r2SCAN+U gives triclinic Na₂LiMnCl₆ [P1, No. 1] a site moments (Mn) of 3.80 μB.